Computed values

BaCa₂LaCu (space group P4/mmm, tetragonal) by HSE06 -> theoretical bandgap 0.00 eV